Task: estimate the PBEsol result for the (10-10) surface of Mn2Ga2Ge in P-3m1 (t_film = 10.6 Å).
Answer: work function 4.46 eV

Q: What does r2SCAN give for the (0001) surface of VSn2 in P6222 (9.7 Å film) (remark: doubtful)?
A: The work function is 4.25 eV.

Q: What does PBEsol give for the (100) surface of NiNbO4 in C2/m (t_film = 11.4 Å) (remark: doubtful)?
A: The work function is 6.07 eV.

Q: What does r2SCAN give for a (11-20) film of CaNbB4 (about 8 Å thick, with Sr for the outermost Ca)?
A: The work function is 2.91 eV.

Q: What does HSE06 give for the (100) surface of Sc4CNO2 in I4/mmm (t_film = 4.5 Å)?
A: The work function is 2.13 eV.

Q: What does HSEsol give for the (110) surface of Mg4RhNi in P4/mmm (t_film = 6.6 Å)?
A: The work function is 3.88 eV.

Q: What does v2-sregTM give for the (100) surface of Ti2NbB4 in Immm (t_film = 7.6 Å)?
A: The work function is 4.03 eV.

Task: estimate the r2SCAN+SOC result for the (101) surface of Mg2TaPt3 in P4/mmm (t_film = 11.1 Å).
Answer: work function 4.24 eV

Task: estimate the LDA result for the (100) surface of CaNiAsN in P4/nmm (t_film = 5.5 Å).
Answer: work function 3.10 eV

Q: What does HSE06 give for the (110) surface of MnIr2Al3 in P4/mmm (t_film = 8.3 Å)?
A: The work function is 4.86 eV.

Q: What does optB88-vdW give for the (11-20) surface of Hf4Sb2AsP in P-3m1 (9.5 Å film)?
A: The work function is 4.27 eV.

Task: estimate the rMS-RPBEl result for the (010) surface of Zr2AlSi2 in C2/c (10.4 Å film).
Answer: work function 3.60 eV

Q: What does LDA give for the (010) surface of TiAl2 in Pmmn (9.4 Å film)?
A: The work function is 3.79 eV.

Q: What does PBEsol give for the (010) surface of WSi3C4 in Cm (4.6 Å film)?
A: The work function is 4.86 eV.

Q: What does r2SCAN+rVV10 give for the (11-20) surface of BaNiSn2 in R-3m (t_film = 6.5 Å)?
A: The work function is 3.34 eV.

Q: What does PBEsol give for the (11-20) surface of PtAu3 in R-3m (t_film = 5.7 Å)?
A: The work function is 5.09 eV.

Q: What does r2SCAN give for a (001) slab of Pd2Au5Ag2 (~8 Å thick, indexed on the ordered crystal's axes)?
A: The work function is 4.78 eV.

Task: estimate the PBEsol result for the (010) surface of TaV2N in C2/m (t_film = 4.4 Å).
Answer: work function 4.29 eV

Q: What does PBEsol give for the (110) surface of Ga-III in I4/mmm (14.0 Å film)?
A: The work function is 4.28 eV.
Measurements on Ga (Cmce) find a work function of 4.36 eV.

Q: What does r2SCAN give for the (110) surface of Zr3GaN in Cmcm (t_film = 12.9 Å)?
A: The work function is 3.31 eV.

Task: estimate the r2SCAN+SOC result for the (11-20) surface of Hf4AuZnC2 in P-6m2 (t_film = 8.1 Å).
Answer: work function 3.41 eV

Q: What does HSEsol give for a (001) slab of Zr3As2 (thickness t ≈ 10 Å)?
A: The work function is 4.01 eV.

Q: What does r2SCAN give for a (10-10) film of BaCa3Pd (about 14 Å thick (on the ordered crystal's own axes), with Eu for the outermost Ba)?
A: The work function is 2.71 eV.

Task: estimate the HSE06 result for the (100) surface of YbCu2Si2 in I4/mmm (t_film = 5.9 Å).
Answer: work function 4.19 eV